Compound	System	Theory	Remark	Adsorbate binding energy E_b (more negative = stronger binding) [eV]
SiH(NMe2)3 adsorbed on amorphous SiO2 with 4.1 Si-CH3 per nm²	coverage 0.69 per nm², intact	HSE06-D3//r2SCAN+rVV10	not checked against measurements; one small patch, and a learned potential made the glass	-0.77
benzene adsorbed on bare Si(100), with buckled dimers (p(2×2))	not dissociated, surface concentration 0.85E14 cm-2	RPBE-D3//r2SCAN+rVV10	the same calculation in r2SCAN+rVV10 missed its lab check	-0.97
TiCl4 adsorbed on amorphous HfO2 with 6.7 F per nm²	coverage 0.84 per nm², intact	RPBE-D3//r2SCAN+rVV10	not checked against measurements; one small patch, and a learned potential made the glass; the surface is metastable, as it has a lower form; a bond of the surface opens	-0.66
aniline adsorbed on fluorinated α-Al2O3(0001), with 15.3 bridging F per nm²	not dissociated, surface concentration 0.73E14 cm-2	r2SCAN+rVV10	not checked against measurements	-0.51